Calculated properties

Q: What does r²SCAN give for HgGeBi2 (space group I-42d)?
A: The formation energy is 0.19 eV per atom.

Q: What does r²SCAN give for Zn2Si (space group Fm-3m)?
A: The formation energy is 0.11 eV per atom.

Task: estimate the r2SCAN-L result for CaCuSb (space group F-43m).
Answer: formation energy -0.68 eV per atom

Q: What does GGA-PBEsol give for Ba2Co3Rh3Pb4 (space group P6/mmm) (1 + 1 superlattice)?
A: The formation energy is 0.05 eV per atom.